Q: What does rev-vdW-DF2 give for zinc cluster (n = 4) on a bare alpha-phase Al2O3(0001) substrate (unreacted adsorbed state) (remark: the same calculation in r2SCAN+rVV10 missed its lab check; the flat form isn't level)?
A: The energy of the heaped or upright form less the flat-lying form is -0.23 eV.

Q: What does HSE06 give for the point defect Cl_Se in ordered GeSe0.75S0.25 (#2) (atomically ordered alloy, substitution at the 2i Wyckoff site, 3 neighbouring Ge atoms, average site–Ge distance 2.56 Å) (remark: this method missed its lab check)?
A: The most positive stable charge is 1 e and the q_min (lowest stable charge state) is -1 e.

Q: What does rev-vdW-DF2 give for adsorbed Si2 on the Ru/Si-terminated (110) surface of CsCl-type RuSi (remark: this method missed its lab check)?
A: The reaction energy of formation from gaseous SiH4 and gaseous H2 is -0.48 eV.

Task: estimate the PBEsol ΔSCF on r2SCAN+rVV10 geometries result for a C atom (bonded to 3 H and C) of intact adsorbed acetic acid on clean Si0.5Ge0.5(100)-p(2×2) with buckled dimers (adsorbed at a surface density of 0.82 × 10¹⁴ per cm²) (remark: one random arrangement of the alloy; less sure, as electrons probably drifted into a level that the hole pulls down).
Answer: BE(C 1s) relative to E_vac of the surface prior to adsorption (single-line experimental calibration) 291.21 eV

Task: estimate the r2SCAN molecular dynamics result for the recoil ejection of Si(CH3)2 from the surface of amorphous SiO2 with 4.1 Si-CH3 per nm² (single trajectory, recoil energy 15.83 eV, whole Si(CH3)2 group kicked along the outward surface normal, 2 Si–O bonds to the surface, group's Si atom 2.64 Å below the topmost atom, 1.45 nm² cell, 0 K) (remark: a learned potential made the glass).
Answer: magnetic moment summed over the atomic spheres of the Si(CH3)2 at 7.45 fs 0.00 μ_B, magnetic moment summed over the atomic spheres of the Si(CH3)2 at 15.94 fs 0.00 μ_B, magnetic moment summed over the atomic spheres of the Si(CH3)2 at 24.02 fs 0.00 μ_B, magnetic moment summed over the atomic spheres of the Si(CH3)2 at 35.1 fs 0.00 μ_B, magnetic moment summed over the atomic spheres of the Si(CH3)2 at 46.32 fs 0.00 μ_B and magnetic moment summed over the atomic spheres of the Si(CH3)2 at 57.96 fs 0.00 μ_B

Task: estimate the binary-encounter-Bethe (BEB) theory on Hartree-Fock orbitals with an ωB97M-V threshold result for gaseous RuI (name: ruthenium monoiodide) (remark: not checked against measurements; Hartree-Fock's electronic state may differ from DFT's).
Answer: total electron impact ionisation cross-section at 50 eV 11.7 Å², total electron impact ionisation cross-section at 70 eV 11.6 Å², total electron impact ionisation cross-section at 100 eV 10.8 Å², total electron impact ionisation cross-section at 200 eV 8.14 Å², total electron impact ionisation cross-section at 500 eV 4.66 Å² and total electron impact ionisation cross-section at 1000 eV 2.80 Å²

Task: estimate the rev-vdW-DF2 result for Mo(HF)(NH)F3 adsorbed on the Mo/N-terminated (001) surface of β-Mo2N (remark: this method missed its lab check).
Answer: formation energy relative to Mo(s), HF(g), NH3(g) and H2(g) -5.09 eV

Q: What does RPBE//rev-vdW-DF2 give for the reaction Ni(Cp)* → Ni* + (Cp)* on Ni-terminated δ-Ni2Si(100) (axes b < a < c) (remark: this method puts whole depositions too far uphill)?
A: The reaction energy relative to isolated adsorbed species, without coadsorbate interactions is 0.31 eV.

Task: estimate the r2SCAN result for a Zn atom (bonded to 5 O; to 4 O without the defect; 2.77 Å from the defect) at interstitial H (charge -1; as H on metal; nearest metals Zn at 1.6 Å, In at 2.0 Å, Zn at 2.3 Å, Zn at 2.8 Å and In at 3.3 Å) in amorphous In-Zn oxide (In:Zn = 1:2) (remark: such values missed their lab check; a learned potential made the glass; usually not the lowest form at this charge).
Answer: electric quadrupole interaction constant C_Q(⁶⁷Zn) -23.5 MHz and asymmetry ηQ of the quadrupole coupling tensor 0.32

Q: What does HSE06 on r2SCAN geometries give for a Ga atom (bonded to 5 O; 3.99 Å from the defect) at interstitial H (charge -1; as H on metal; nearest metals Zn at 1.7 Å, In at 1.9 Å, Zn at 2.4 Å, In at 3.1 Å and Ga at 3.5 Å) in amorphous-phase InGaZnO4 (remark: such values missed their lab check; a learned potential made the glass; usually not the lowest form at this charge)?
A: The C_Q(⁷¹Ga) is -28.0 MHz.

Q: What does HSE06 on r2SCAN geometries give for a Zn atom (neighbours O at 1.91, 1.91 and 1.92 Å; H at 1.80 Å; nearest metal Zn at 2.84 Å; 1.8 Å from the defect) at an O vacancy holding two H (charge +1; as two H on metals; the missing O was bonded to 1 In and 3 Zn; nearest metals In at 1.9 Å, Zn at 2.1 Å, Zn at 2.2 Å, Zn at 2.4 Å and In at 3.3 Å) in amorphous indium-zinc oxide (1:3 In:Zn) (remark: a learned potential made the glass; the structure isn't a minimum in HSE06; this form is never the stable one in HSE06)?
A: The s-projected atomic spin population (PAW sphere) is -0.008 electrons, the p-projected spin density integrated over the atomic PAW sphere is 0.014 electrons and the d component of the site-projected spin magnetisation (PAW sphere) is 0.037 electrons.

Task: estimate the rev-vdW-DF2//r2SCAN+rVV10 result for the etch step NF3(g) → F (on 1 Ge) + NF2 (on 1 Ge) (NF3 breaking its N-F bond) on clean p(2×2)-reconstructed Ge(100) surface with buckled dimers (1.28 nm² supercell) (remark: not checked against measurements).
Answer: E(TS) − E(adsorbed state) 0.10 eV, saddle-point energy relative to the separated reactants -0.08 eV, activation barrier in the reverse direction 2.85 eV and maximum energy climb along the reaction path, from any state to a later one 0.10 eV

Q: What does HSE06 give for the point defect Ca_Ga in GaN (lowest formation energy configuration for each q) (remark: not checked against measurements)?
A: The formation energy change ΔE_form at the VBM for defect charge +1 and a -1.5% hydrostatic change in cell volume is 227 meV, the formation energy change ΔE_form at the VBM for defect charge +1 and a +1.5% hydrostatic change in cell volume is -225 meV and the strain-induced shift in formation energy for the lowest-energy defect orientation, uniaxial stress along [100], +1% strain, q = +1, EF = E_VBM is -66 meV.

Task: estimate the HSE06+rVV10 on r2SCAN+rVV10 geometries result for single Rh atom on freestanding 1T-SnS2 monolayer with two S vacancies at nearest sites on opposite faces (adsorption geometry, 46-atom sheet under periodic boundary conditions).
Answer: HOMO energy relative to the vacuum level on the atom's side -6.10 eV and LUMO level, with the atom-side vacuum level as zero -5.22 eV

Task: estimate the DD-RSH-CAM result for the point defect Sn_P in ordered InAs0.25P0.75 (#215) (chemically ordered alloy) (remark: this method missed its lab check).
Answer: most positive stable charge 1 e and q_min (lowest stable charge state) -1 e

Task: estimate the scalar-relativistic ωB97M-V result for an isolated pair of neutral Nb and W atoms (lowest electronic state found, relative to the separate atoms) (remark: not checked against measurements).
Answer: pair interaction energy at an interatomic distance of 0.8 Å 607.8 eV, pair interaction energy at an interatomic distance of 0.9 Å 360.1 eV and pair interaction energy at an interatomic distance of 1 Å 214.2 eV

Task: estimate the harmonic transition-state theory on RPBE//rev-vdW-DF2 result for the reaction Al(acac)I2* → AlI2* + acac* on Al/Co-terminated CoAl(110) (acac: acetylacetonate) (remark: the program warned about an electronic state; the barrier may be far too high, as the path may not begin at the reactant's lowest pose).
Answer: log10 of the reactive uptake coefficient per gas-surface collision at T = 300 °C -12.7

Task: estimate the RPBE//rev-vdW-DF2 result for CH3CH2C adsorbed on Ru(0001) (remark: the same calculation in rev-vdW-DF2 missed its lab check).
Answer: reaction energy of formation from gaseous CH4 and gaseous H2 2.33 eV

Task: estimate the PBEsol (partly with r2SCAN force constants) + T-matrix and Boltzmann transport result for the point defect Si_B in cubic BAs (defects of charge +1 at 1 × 10²⁰ cm⁻³, no scattering by free electrons or holes) (remark: the same calculation in r2SCAN missed its lab check on dopants that give free carriers).
Answer: κL (300 K, defect mass perturbation only) 781 W/m-K and lattice thermal conductivity κL at 300 K including only the force-constant perturbation of the defect 305 W/m-K

Task: estimate the rev-vdW-DF2 result for Ir(cyclo[CCHCHCHCH])(cod) adsorbed on Ir(211) (cod: 1,5-cyclooctadiene) (remark: some starts fell apart, so it may be short-lived).
Answer: minimum Ir-Ir bond length between adsorbate and surface 2.59 Å, shortest interfacial C–Ir bond, adsorbate C to surface Ir 2.13 Å, longest Ir–C bond in the adsorbed species 2.13 Å and length of the longest C-C bond within the adsorbed species 1.55 Å

Task: estimate the HSE06 on r2SCAN geometries result for a Ga atom (bonded to 5 O; 3.79 Å from the defect) at interstitial H (charge -1; as H on metal; nearest metals Ga at 1.5 Å, Ga at 2.9 Å, Ga at 2.9 Å, Ga at 3.0 Å and Ga at 3.3 Å) in amorphous Ga2O3 (remark: such values missed their lab check; a learned potential made the glass; usually not the lowest form at this charge; the sign means little, as η is near 1).
Answer: C_Q(⁷¹Ga) 6.6 MHz

Task: estimate the transition-state theory on HSE06-D3(BJ)//r2SCAN+rVV10 result for the reaction N-H* + PH2(tBu) → N-PH(tBu)* + H2 (PH2(tBu) = (tert-butyl)phosphine) on amorphous Si2N2O (1.7 NH2/nm², 3.4 OH/nm², 3.4 NH/nm²) (supercell area 1.18 nm², p_gas = 10 Pa) (remark: r2SCAN+rVV10 missed its lab check on sticking probabilities; its edge-sharing tetrahedra may be unusually reactive; one patch of a glass that a learned potential made; the slab has a lower form; with estimated vibrations).
Answer: base-10 logarithm of the per-site net rate in s⁻¹ at 150 °C, assuming no competing reactions -21.8, base-10 logarithm of the per-site net rate in s⁻¹ at 250 °C, assuming no competing reactions -17.7, base-10 logarithm of the per-site net rate in s⁻¹ at 350 °C, assuming no competing reactions -15.0 and base-10 logarithm of the per-site net rate in s⁻¹ at 450 °C, assuming no competing reactions -12.9

Task: estimate the PBEsol ΔSCF on r2SCAN+rVV10 geometries result for a surface Si atom (bonded to 4 Ni and Si, and to Cl of the adsorbate; 0.1 Å above the adsorbate-free surface's top heavy atom) beside reacted WOCl4 (split into Cl3OW (on Ni and Si) and Cl (on Si)) on bare NiSi(010), in the setting Pnma, whose b is the shortest axis (coverage 0.89 per nm²) (remark: its lab check passed, but had no case like this; the thin slab distorts; the surface is metastable, as it has a lower form; other products may be lower).
Answer: Fermi-referenced Si 2p3/2 XPS binding energy calibrated to a single measured peak 99.97 eV and ΔEB(Si 2p3/2) relative to the substrate line 0.20 eV

Q: What does PBEsol give for Si randomly substituted for W in W5Si3 (#140) (10% of W sites, equivalent to 6.2 per 100 total lattice sites)?
A: The density ρ is 13.6 g/cc and the volume dilatation referred to a perfect lattice of as many sites (uncertain by no less than 0.5 percentage points) is 0.1 %.